DFT results

PBEsol gives the band of the skeletal bend at CH bonded to two C and Hf (mixed with the bend of CH bonded to two C and Hf; skeletal bend at Hf bonded to 11 C and O; the higher in wavenumber of 2 such; 4 modes per cell) at the reacting site after the step O-H* + HfCp2Me2 → O-Hf(C5H5)2Me* + CH4 on α-cristobalite SiO₂(101) with a single-silanol density of 4.9 nm⁻² (supercell cross-section 1.6 nm²) (remark: not checked against measurements; the product may have lower forms; rough, from few k-points) an integrated IR absorption intensity per cell, summed over both in-plane polarisations of 1.4 km/mol.